Calculated properties

When chalcopyrite MgSiN₂ (I4̄2d, tetragonal) is calculated with r²SCAN, the piezoelectric d coefficient for hydrostatic loading is 0.0 pC/N, the maximum shear piezoelectric coefficient is 10.2 pC/N, the maximum thickness-shear electromechanical coupling coefficient k² is 6.2 % and the clamped piezoelectric film sensing FoM is 14.1 GV/m.